Computed values

Within PBEsol, In4Ag3CdLa4Mg4 [P-43m] (remark: without LO-TO splitting) is found to have a maximum zone-center phonon frequency (no LO-TO splitting) of 194 cm^-1. Ga6PAs5 [C2] (uniaxial [100] strain of +3%) was studied in PBEsol, where its V/N equals 23 Å^3/atom. Mg2SnS3 [P3m1] was studied in PBEsol, where its calculated band gap equals 0.9 eV. Mn3MgSe2Te2 [P3m1] (lattice parameters set to MgZn3Se2Te2 values) was studied in PBEsol+DMFT, where its largest persistent d-electron local moment in the paramagnet equals 4.795 μ_B and its highest instantaneous on-site magnetic moment of the d electrons equals 4.816 μ_B. Within HSE06, Zn5Hg2S7 [I-4m2] is found to have a calculated minimum direct band gap of 1.744 eV, a G_H of 28.24 GPa, a Young's modulus (Voigt–Reuss–Hill average) of 74.70 GPa, an elastic stiffness constant C11 of 114.3 GPa, an elastic stiffness constant C12 of 35.03 GPa and an elastic stiffness constant C13 of 59.24 GPa. Within BEEF-vdW, Rb2K2AuBr2Cl [P2/m] (+3.6% biaxial strain in the (001) plane, other dimensions held) is found to have an energy relative to the unstrained structure of 7.953 meV atom⁻¹ and a mean biaxial stress (tension positive) of 0.860 GPa. Within TPSS, niobium(IV) carbide (NbC) [P-6m2] is found to have a DOS near E_F (about ±0.2 eV) of 0.849 states/eV per atom and an average Fermi velocity of 3.543 10⁵ m/s. Within r²SCAN+rVV10, Ti3Sn2S3Se7 [P3m1] (on the lattice of Hf3Sn2S3Se7) is found to have a nearest-neighbor distance averaged over all atoms of 2.594 Å and a mean distance between the titanium site and the 6 closest atoms of 2.553 Å.